Computed values

Q: What does r2SCAN on r2SCAN+rVV10 geometries give for a Si atom (bonded to 3 H and Si; 2.7 Å above the adsorbate-free surface's top heavy atom) of intact adsorbed Si2H6 on fluorinated (001)-oriented m-HfO2 slab with 7.6 bridge-bonded F atoms per nm² (at a coverage of 0.95/nm²) (remark: one of several forms of this termination; the surface is metastable, as it has a lower form)?
A: The Bader charge of Si (ground state) is 2.14 e, the Bader charge of Si (with the core hole, counting its charge) is 0.87 e and the adsorbate's gain of Bader electrons with the core hole (which overstates the charge transfer) is 0.09.

Q: What does r2SCAN on r2SCAN+rVV10 geometries give for a surface Si atom (bonded to 3 N, and to O of the adsorbate; 1.7 Å below the adsorbate-free surface's top heavy atom) beside reacted O2 (split into O (on Si) and H2NO (with NH2 from the slab, with no bond to the surface)) on (10-10)-oriented β-Si3N4 with surface concentrations of 4.5 × 10¹⁴ NH2/cm² and 4.5 × 10¹⁴ NH/cm² (at a coverage of 0.76/nm²) (remark: other products may be lower)?
A: The Bader charge of Si (ground state) is 3.10 e and the Bader charge of Si (with the core hole, counting its charge) is 3.13 e.

Q: What does r2SCAN on r2SCAN+rVV10 geometries give for a surface Si atom (bonded to C and 2 Si, and to O of the adsorbate; 1.8 Å below the adsorbate-free surface's top heavy atom; one of 2 alike) beside reacted RuO4 (split into HORu (with H from the slab, on C) and 3 × O (on Si)) on CH3-terminated Si(111) (one CH3 per surface Si atom) (at a coverage of 0.87/nm²) (remark: other products may be lower)?
A: The Bader charge of Si (ground state) is 1.45 e, the Bader charge of Si (with the core hole, counting its charge) is 0.43 e and the range of the initial-state Si 2p3/2 shifts over the like atoms (highest less lowest) is 0.05 eV.

Task: estimate the r2SCAN on r2SCAN+rVV10 geometries result for a surface Si atom (bonded to O and 2 C, and to O of the adsorbate; 1.7 Å below the adsorbate-free surface's top heavy atom) beside reacted atomic O (turned into CH3O (with CH3 from the slab, on Si)) on amorphous SiO2 terminated with 2.1 OSiMe3 and 2.1 OH per nm² (at a coverage of 0.69/nm²) (remark: one small patch, and a learned potential made the glass; the surface is metastable, as it has a lower form; other products may be lower).
Answer: Bader charge of Si (ground state) 3.00 e and Bader charge of Si (with the core hole, counting its charge) 2.58 e

Task: estimate the r2SCAN result for a complex of a substitutional vanadium impurity at the Si site and F in an interstitial position in 4H-SiC (4H phase, q = 0, Si lattice site with 4 Si–C distances of 1.89–1.90 Å).
Answer: Bader charge of Si (mean over 2 atoms 3.9 Å from the defect's centre) 2.72 e, Bader charge of Si (one atom 4.5 Å from the defect's centre) 2.74 e and Bader charge of Si (mean over 2 atoms 4.7 Å from the defect's centre) 2.75 e

Q: What does r2SCAN on r2SCAN+rVV10 geometries give for a surface Si atom (bonded to 3 Ge, and to N of the adsorbate; level with the adsorbate-free surface's top heavy atom) beside reacted NH (turned into NH2 (with H from the slab, on Si)) on Si0.5Ge0.5(100)-(2×1), with one H on each dimer atom (coverage 0.82 per nm²) (remark: one random arrangement of the alloy; other products may be lower)?
A: The Bader charge of Si (ground state) is 1.19 e and the Bader charge of Si (with the core hole, counting its charge) is 0.39 e.